We ran DFT (r2SCAN) on Sc4AsTe3 [I4/mmm, #139] and found that its unit-cell parameter a is 5.771 Å, its cell length c is 11.73 Å, its density is 5.421 g/cm3, its nearest-neighbor distance averaged over all atoms is 2.786 Å and its minimum interatomic distance is 2.607 Å.
When Rb2ZrCl4Br2 [C2/m, #12] is calculated with DFT (r2SCAN), the V/N is 31.6 Å3/atom.